Simulation summary

| Compound | System | Functional | Remark | Result |
|---|---|---|---|---|
| isolated neutral Fe–Y diatomic system | lowest-energy state found, with respect to the isolated atoms | scalar-relativistic r2SCAN | not checked against measurements | two-body interaction energy at 0.25 Å separation 10357.6 eV; two-body interaction energy at 0.3 Å separation 6841.0 eV; two-body interaction energy at 0.35 Å separation 4536.3 eV; two-body interaction energy at 0.4 Å separation 3140.9 eV; two-body interaction energy at 0.45 Å separation 2255.8 eV; two-body interaction energy at 0.5 Å separation 1649.3 eV |
| an isolated pair of neutral H and Bi atoms | lowest electronic state found, relative to the separate atoms | scalar-relativistic LDA | not checked against measurements | two-body interaction energy at 0.07 Å separation 8885.9 eV; two-body interaction energy at 0.1 Å separation 5054.3 eV; two-body interaction energy at 0.125 Å separation 3444.2 eV; two-body interaction energy at 0.15 Å separation 2452.3 eV; two-body interaction energy at 0.2 Å separation 1369.7 eV; two-body interaction energy at 0.25 Å separation 851.1 eV |
| an isolated pair of neutral Fe and Ni atoms | lowest electronic state found, relative to the separate atoms | scalar-relativistic Hartree-Fock | not checked against measurements | two-body interaction energy at 2 Å separation 2.779 eV |
| isolated neutral Co–Ba diatomic system | lowest-energy state found, with respect to the isolated atoms | scalar-relativistic Hartree-Fock | not checked against measurements | two-body interaction energy at 2.2 Å separation 3.822 eV |
| isolated neutral F–Ni diatomic system | lowest-energy state found, with respect to the isolated atoms | scalar-relativistic MP2 | not checked against measurements | two-body interaction energy at 0.4 Å separation 967.8 eV; two-body interaction energy at 0.45 Å separation 671.0 eV; two-body interaction energy at 0.5 Å separation 475.1 eV; two-body interaction energy at 0.6 Å separation 253.7 eV; two-body interaction energy at 0.7 Å separation 144.7 eV; two-body interaction energy at 0.8 Å separation 85.69 eV |
| isolated neutral Ru–Sb diatomic system | lowest-energy state found, with respect to the isolated atoms | scalar-relativistic CCSD(T) | not checked against measurements | two-body interaction energy at 1 Å separation 254.3 eV; two-body interaction energy at 1.1 Å separation 166.5 eV; two-body interaction energy at 1.2 Å separation 109.2 eV; two-body interaction energy at 1.3 Å separation 70.95 eV; two-body interaction energy at 1.4 Å separation 45.08 eV; two-body interaction energy at 1.5 Å separation 28.34 eV |
| Ti + Ti system (two neutral atoms in free space) | lowest-energy state found, with respect to the isolated atoms | scalar-relativistic MP2 | not checked against measurements | two-body interaction energy at 0.6 Å separation 535.3 eV; two-body interaction energy at 0.7 Å separation 290.2 eV; two-body interaction energy at 0.8 Å separation 165.5 eV; two-body interaction energy at 0.9 Å separation 103.1 eV; two-body interaction energy at 1 Å separation 62.43 eV; two-body interaction energy at 1.1 Å separation 36.64 eV |
| isolated neutral Sr–La diatomic system | lowest-energy state found, with respect to the isolated atoms | scalar-relativistic CCSD(T) | not checked against measurements | two-body interaction energy at 1.6 Å separation 32.81 eV; two-body interaction energy at 1.8 Å separation 16.60 eV; two-body interaction energy at 2 Å separation 8.369 eV; two-body interaction energy at 2.2 Å separation 4.269 eV |
| isolated neutral Cr–Ag diatomic system | lowest-energy state found, with respect to the isolated atoms | scalar-relativistic CCSD(T) | not checked against measurements | two-body interaction energy at 1.3 Å separation 35.99 eV; two-body interaction energy at 1.4 Å separation 23.24 eV; two-body interaction energy at 1.5 Å separation 15.00 eV; two-body interaction energy at 1.6 Å separation 9.619 eV; two-body interaction energy at 2 Å separation 0.440 eV; two-body interaction energy at 2.2 Å separation -0.825 eV |
| isolated neutral Te–Lu diatomic system | lowest-energy state found, with respect to the isolated atoms | scalar-relativistic MP2 | not checked against measurements | two-body interaction energy at 0.6 Å separation 2138.7 eV; two-body interaction energy at 0.7 Å separation 1219.8 eV; two-body interaction energy at 0.8 Å separation 716.2 eV; two-body interaction energy at 0.9 Å separation 438.7 eV; two-body interaction energy at 1 Å separation 280.3 eV; two-body interaction energy at 1.1 Å separation 183.4 eV |
| isolated neutral B–Cu diatomic system | lowest-energy state found, with respect to the isolated atoms | scalar-relativistic MP2 | not checked against measurements | two-body interaction energy at 0.8 Å separation 53.41 eV; two-body interaction energy at 0.9 Å separation 31.58 eV; two-body interaction energy at 1 Å separation 18.88 eV; two-body interaction energy at 1.1 Å separation 10.98 eV; two-body interaction energy at 1.2 Å separation 5.668 eV; two-body interaction energy at 1.3 Å separation 2.178 eV |
| isolated neutral K–In diatomic system | lowest-energy state found, with respect to the isolated atoms | scalar-relativistic PBE0 | not checked against measurements | two-body interaction energy at 0.6 Å separation 973.3 eV; two-body interaction energy at 0.7 Å separation 570.5 eV; two-body interaction energy at 0.8 Å separation 346.2 eV; two-body interaction energy at 0.9 Å separation 220.9 eV; two-body interaction energy at 1 Å separation 146.9 eV; two-body interaction energy at 1.1 Å separation 100.3 eV |
| an isolated pair of neutral O and Ag atoms | lowest electronic state found, relative to the separate atoms | scalar-relativistic Hartree-Fock | not checked against measurements | two-body interaction energy at 1.1 Å separation 33.54 eV; two-body interaction energy at 1.2 Å separation 20.90 eV; two-body interaction energy at 1.3 Å separation 13.09 eV; two-body interaction energy at 1.4 Å separation 8.292 eV; two-body interaction energy at 1.5 Å separation 5.069 eV; two-body interaction energy at 1.6 Å separation 2.806 eV |
| an isolated pair of neutral B and Ti atoms | lowest electronic state found, relative to the separate atoms | scalar-relativistic LDA | not checked against measurements | two-body interaction energy at 1.4 Å separation -1.188 eV; two-body interaction energy at 1.5 Å separation -2.271 eV; two-body interaction energy at 1.6 Å separation -2.855 eV |
| isolated neutral Rb–Hg diatomic system | lowest-energy state found, with respect to the isolated atoms | scalar-relativistic LDA | not checked against measurements | two-body interaction energy at 2.4 Å separation 1.705 eV; two-body interaction energy at 2.6 Å separation 0.795 eV; two-body interaction energy at 2.8 Å separation 0.286 eV; two-body interaction energy at 3 Å separation 0.010 eV; two-body interaction energy at 3.25 Å separation -0.152 eV; two-body interaction energy at 3.5 Å separation -0.207 eV |
| isolated neutral F–Pt diatomic system | lowest-energy state found, with respect to the isolated atoms | scalar-relativistic MP2 | not checked against measurements; lacks spin-orbit coupling, which matters here | two-body interaction energy at 1.4 Å separation 3.320 eV; two-body interaction energy at 1.5 Å separation -0.265 eV; two-body interaction energy at 1.6 Å separation -2.186 eV |
| isolated neutral K–Kr diatomic system | lowest-energy state found, with respect to the isolated atoms | scalar-relativistic PBE0 | not checked against measurements | two-body interaction energy at 0.25 Å separation 7545.9 eV; two-body interaction energy at 0.3 Å separation 4925.2 eV; two-body interaction energy at 0.35 Å separation 3409.5 eV; two-body interaction energy at 0.4 Å separation 2459.5 eV; two-body interaction energy at 0.45 Å separation 1762.4 eV; two-body interaction energy at 0.5 Å separation 1278.0 eV |
| isolated neutral Al–Ta diatomic system | lowest-energy state found, with respect to the isolated atoms | scalar-relativistic Hartree-Fock | not checked against measurements; lacks spin-orbit coupling, which matters here | two-body interaction energy at 1.5 Å separation 16.17 eV; two-body interaction energy at 1.6 Å separation 11.40 eV; two-body interaction energy at 1.8 Å separation 5.009 eV; two-body interaction energy at 2 Å separation 1.681 eV; two-body interaction energy at 2.2 Å separation 0.020 eV; two-body interaction energy at 2.4 Å separation -0.641 eV |
| an isolated pair of neutral Ru and Hg atoms | lowest electronic state found, relative to the separate atoms | scalar-relativistic LDA | not checked against measurements | two-body interaction energy at 2.6 Å separation -0.833 eV |
| isolated neutral Na–Kr diatomic system | lowest-energy state found, with respect to the isolated atoms | scalar-relativistic ωB97M-V | not checked against measurements | two-body interaction energy at 1.8 Å separation 5.014 eV; two-body interaction energy at 2 Å separation 2.501 eV; two-body interaction energy at 2.2 Å separation 1.284 eV; two-body interaction energy at 2.4 Å separation 0.694 eV; two-body interaction energy at 2.6 Å separation 0.403 eV; two-body interaction energy at 2.8 Å separation 0.252 eV |
| isolated neutral Cr–La diatomic system | lowest-energy state found, with respect to the isolated atoms | scalar-relativistic PBE0 | not checked against measurements | two-body interaction energy at 1.3 Å separation 34.80 eV; two-body interaction energy at 1.4 Å separation 21.15 eV; two-body interaction energy at 1.5 Å separation 12.51 eV; two-body interaction energy at 1.6 Å separation 7.031 eV; two-body interaction energy at 1.8 Å separation 1.353 eV; two-body interaction energy at 2 Å separation -0.393 eV |
| isolated neutral Mn–In diatomic system | lowest-energy state found, with respect to the isolated atoms | scalar-relativistic PBE0 | not checked against measurements | two-body interaction energy at 2.2 Å separation 0.662 eV; two-body interaction energy at 2.4 Å separation -0.228 eV; two-body interaction energy at 2.6 Å separation -0.602 eV |
| isolated neutral Ne–Ba diatomic system | lowest-energy state found, with respect to the isolated atoms | scalar-relativistic MP2 | not checked against measurements | two-body interaction energy at 0.2 Å separation 9823.7 eV; two-body interaction energy at 0.25 Å separation 6050.5 eV; two-body interaction energy at 0.3 Å separation 4019.1 eV; two-body interaction energy at 0.4 Å separation 1985.4 eV; two-body interaction energy at 0.45 Å separation 1434.7 eV; two-body interaction energy at 0.5 Å separation 1062.4 eV |
| isolated neutral V–La diatomic system | lowest-energy state found, with respect to the isolated atoms | scalar-relativistic ωB97M-V | not checked against measurements | two-body interaction energy at 0.7 Å separation 625.4 eV; two-body interaction energy at 0.8 Å separation 389.8 eV; two-body interaction energy at 0.9 Å separation 244.2 eV; two-body interaction energy at 1 Å separation 150.8 eV; two-body interaction energy at 1.1 Å separation 95.45 eV; two-body interaction energy at 1.2 Å separation 61.36 eV |